DFT results

Within RPBE, a MnHfSi(101) slab (space group No. 62) (remark: on (101), next to Hf and Mn) is found to have a DFT-RPBE energy of side-by-side H$_{2}$O dissociation products of -2.74 eV.